Calculated properties

| compound | space group | case | method | energy of formation [eV/atom] | experiment |
|---|---|---|---|---|---|
| BaReO3 | C2/m, #12 | - | DFT (r2SCAN) | -2.36 | - |
| KSnP | P63mc, #186 | - | r2SCAN+rVV10 | -0.47 | - |
| Y4N3 | Pm-3m, #221 | - | DFT (r2SCAN) | -1.58 | - |
| calcium sulfate (CaSO4) | I-42m, #121 | - | DFT-PBE | -2.16 | CaSO4 (insoluble anhydrite, Cmcm): formation enthalpy = -1434.1 kJ/mol (298.15 K) |
| MgNiP | Pnma, #62 | spin-unpolarized | DFT (r2SCAN) | -0.65 | - |
| Ba8LaFe | P-3m1, #164 | - | DFT-PBEsol | 0.05 | - |
| BeCoF5 | P4/n, #85 | - | DFT (r2SCAN) | -2.69 | - |
| KAgHgTeSe | Cmc21, #36 | - | r2SCAN+rVV10 | -0.56 | - |
| Sr2ScUO6 | Fm-3m | - | DFT (r2SCAN) | -3.51 | - |
| BaSiOSe2 | P21 | - | DFT-PBE | -1.80 | - |
| CsLi4Cl5 | P4/nmm | - | DFT-PBE | -1.87 | - |
| CsNa2MnS4 | I-42m, #121 | - | DFT-PBE | -0.86 | - |